Li2TaNbO6 (R-3, No. 148), -1.5% (11-20) biaxial strain by PET-MAD-S 1.6 (machine-learned potential) => energy relative to the unstrained structure 5.013 meV/atom, half-trace of the in-plane stress tensor (compression negative) -5.175 GPa
NaAg3Li4S4 (P-43m, No. 215), +2% biaxial strain parallel to (001), zero out-of-plane strain by PBE => energy relative to the unstrained structure 4.353 meV/atom, half-trace of the in-plane stress tensor (compression negative) 1.969 GPa